{"formula": "SrCaMg4Ag2", "sg": "Pmm2", "xc": "MS1", "remark": "doubtful: it includes the strain energy of another functional's geometry", "ΔH_mix relative to SrCaAg6 (Pmm2) and SrCaMg6 (Pmm2) [meV/atom]": -127.6}